Computed values

crystal  symmetry  functional  volume [Å³ per atom]
CsSrF3  Pnma, orthorhombic  r2SCAN+rVV10  21.0